Computed values

Zr2Ni2Pd in P4/mbm was studied in r2SCAN meta-GGA, where its shear elastic modulus equals 59 GPa and its Young's modulus E equals 157 GPa.

Within r²SCAN+D4, Nb1 Te2 in No. 194 is found to have a shear elastic modulus of 20 GPa and a Young's modulus E of 48 GPa.

K3Mg2F7 in I4/mmm was studied in r2SCAN meta-GGA, where its shear elastic modulus equals 34 GPa and its Young's modulus E equals 86 GPa.

Within r2SCAN meta-GGA, Ni1 Si1 Y1 in No. 62 is found to have a shear elastic modulus of 66 GPa and a Young's modulus E of 167 GPa.

Within r2SCAN meta-GGA, RuRh3 in Pm-3m is found to have a shear elastic modulus of 181 GPa and a Young's modulus E of 451 GPa.

Li1 Pt1 Sb2 in No. 164 was studied in r²SCAN+rVV10, where its shear elastic modulus equals 26 GPa and its Young's modulus E equals 66 GPa.

Within r2SCAN meta-GGA, Cu1 Pb1 Pd1 Se3 in No. 19 is found to have a shear elastic modulus of 10 GPa and a Young's modulus E of 29 GPa.

Within r²SCAN+rVV10, Ca2V3O8 in C2/m is found to have a shear elastic modulus of 57 GPa and a Young's modulus E of 149 GPa.

Ga2 Ti1 in No. 141 was studied in r2SCAN meta-GGA, where its shear elastic modulus equals 76 GPa and its Young's modulus E equals 188 GPa.

Within r²SCAN+rVV10, Al1 Sb8 Tl7 in No. 216 is found to have a shear elastic modulus of 18 GPa and a Young's modulus E of 46 GPa.

Sn3 Ti2 in No. 64 was studied in r2SCAN meta-GGA, where its shear elastic modulus equals 52 GPa and its Young's modulus E equals 132 GPa.

Cu2 Ge1 Te3 in No. 9 was studied in r²SCAN+rVV10, where its shear elastic modulus equals 26 GPa and its Young's modulus E equals 68 GPa.

Within r2SCAN meta-GGA, Fe7 N2 Pt1 in No. 225 is found to have a shear elastic modulus of 82 GPa and a Young's modulus E of 219 GPa.

Within r²SCAN+U, Cu7 Lu24 Nb1 O48 in No. 1 is found to have a shear elastic modulus of 72 GPa and a Young's modulus E of 188 GPa.

Hf1 Li2 O3 in No. 15 was studied in r²SCAN+rVV10, where its shear elastic modulus equals 74 GPa and its Young's modulus E equals 184 GPa.

Within r²SCAN+rVV10, As1 Na3 S3 in No. 198 is found to have a shear elastic modulus of 15 GPa and a Young's modulus E of 39 GPa.

AgOCN in P21/m was studied in r²SCAN+rVV10, where its shear elastic modulus equals 8 GPa and its Young's modulus E equals 21 GPa.

Ta3In in Fm-3m was studied in r2SCAN meta-GGA, where its shear elastic modulus equals 31 GPa and its Young's modulus E equals 88 GPa.

Within DFT (PBEsol), B4 Ca1 Nb1 in No. 191 is found to have a shear elastic modulus of 190 GPa and a Young's modulus E of 431 GPa.

Within r2SCAN meta-GGA, MgGeTeO6 in P42nm is found to have a shear elastic modulus of 118 GPa and a Young's modulus E of 296 GPa.

Ge1 O4 Si1 in No. 152 was studied in r²SCAN+rVV10, where its shear elastic modulus equals 35 GPa and its Young's modulus E equals 84 GPa.

Within r2SCAN meta-GGA, Sc8ZrTi9B36 in R-3m is found to have a shear elastic modulus of 242 GPa and a Young's modulus E of 537 GPa.

Ag1 Cu7 N16 P8 in No. 82 was studied in DFT (PBEsol), where its shear elastic modulus equals 99 GPa and its Young's modulus E equals 258 GPa.

Within r2SCAN meta-GGA, Fe4 Ti5 V1 in No. 123 is found to have a shear elastic modulus of 99 GPa and a Young's modulus E of 249 GPa.

Within r2SCAN meta-GGA, Au7 Ca1 Ra12 in No. 148 is found to have a shear elastic modulus of 7 GPa and a Young's modulus E of 19 GPa.

In2 Mg2 Se5 in No. 164 was studied in r²SCAN+rVV10, where its shear elastic modulus equals 18 GPa and its Young's modulus E equals 46 GPa.

Within r²SCAN+rVV10, La(HCO₂)₃ in No. 160 is found to have a shear elastic modulus of 29 GPa and a Young's modulus E of 77 GPa.

Ca1 Hf3 N4 in No. 65 was studied in r2SCAN meta-GGA, where its shear elastic modulus equals 176 GPa and its Young's modulus E equals 423 GPa.

Within r2SCAN meta-GGA, Au2BiSb3 in R-3 is found to have a shear elastic modulus of 27 GPa and a Young's modulus E of 72 GPa.

Within r2SCAN meta-GGA, Mg3 Mn4 Si4 in No. 71 is found to have a shear elastic modulus of 40 GPa and a Young's modulus E of 102 GPa.

Ca2 Ni6 P3 in No. 189 was studied in r2SCAN meta-GGA, where its shear elastic modulus equals 70 GPa and its Young's modulus E equals 179 GPa.

Within r2SCAN meta-GGA, Ge1 Mn3 Ta2 in No. 194 is found to have a shear elastic modulus of 119 GPa and a Young's modulus E of 292 GPa.